Crystal & Symmetry & System & Theory & Remark & net magnetic moment μ [μB per atom] \\
\hline
CuPtPd5Co4Fe & #6 & - & HSE06 hybrid DFT & doubtful: the cell isn't fully relaxed & 1.21 \\
Sr3PbCu2O6 & C2 & - & DFT (PBEsol) & - & 0.00 \\
gadolinium phosphide (GdP5) & #11 & (001) slab, d_slab = 10.4 Å & DFT (PBEsol) & doubtful: the cell's symmetry or starting geometry may have kept it from a lower structure & 1.20 \\
Ni2Pt2WMoMn2 & #69 & - & WC & doubtful & 0.26 \\
iridium nickel oxide (Ir2NiO6) & #136 & (001) slab, d_slab = 4.6 Å & r2SCAN meta-GGA & doubtful & 0.22 \\
Sn2Fe2Ag4Se7S & #6 & - & HSE06 hybrid DFT & not the ground state & 0.50 \\
Ba-Rh-Ni compound Ba2RhNi2 & #166 & (10-10) slab, d_slab = 3.7 Å & r2SCAN meta-GGA & doubtful: a label or description may not fit the structure that was computed & 0.30 \\
CrCoPt2 & I4/mmm & - & optPBE-vdW & not the ground state & 0.88 \\
nickel hydride (Ni2H) & #164 & - & r²SCAN+rVV10 & - & 0.24 \\
vanadium manganese bromide (V2MnBr6) & #12 & nanosheet, 2 monolayers & r2SCAN meta-GGA & not the ground state & 1.22 \\
Co2NiAl4 & R3m & (11-20) surface, 6.8 Å film & DFT (PBEsol) & - & 0.24 \\
TlMnVCl6 & P312 & (11-20) surface, 9.5 Å film & DFT (PBEsol) & - & 0.78 \\
barium lanthanum iron oxide (BaLaFeO4) & #107 & (100) slab, d_slab = 5.6 Å & HSE06 hybrid DFT & - & 0.71 \\
manganese disulfide & #164 & - & LDA (VWN) & - & 0.95 \\
cesium iridium oxide (Cs4IrO4) & #12 & - & r2SCAN meta-GGA & - & 0.33 \\
cesium vanadium selenide (CsVSe2) & #15 & - & DFT (PBEsol) & - & 0.10 \\
vanadium chromium selenide (V3CrSe8) & #166 & nanosheet, 2 monolayers & rVV10 & - & 0.12 \\
Ba-Rh-Cu compound BaRhCu2 & - & (11-20)-oriented film, approximately 8 Å thick, indexed in the ordered unit cell, with Ni on the outermost Cu sites & r2SCAN meta-GGA & - & 0.26 \\
magnesium nickel bromide (Mg2NiBr6) & #12 & nanosheet, 1 monolayer & HSE03 & - & 0.22 \\
nickel metasilicate(001) slab & #15 & d_slab = 4.9 Å & BEEF-vdW & - & 0.40 \\
Fe-Ni compound FeNi5 & #65 & (010) slab, d_slab = 15.6 Å & r2SCAN meta-GGA & - & 1.08 \\
L12 Pd3V(111) slab & - & d_slab = 8.9 Å & DFT-LDA & - & 0.27 \\
rubidium manganese copper telluride (Rb2MnCu2Te4) & #12 & (110) slab, d_slab = 7.6 Å & HSE06 hybrid DFT & - & 0.33 \\
manganese iron sulfide (MnFeS2) & #115 & nanosheet, 1 monolayer & DFT-LDA & - & 0.29 \\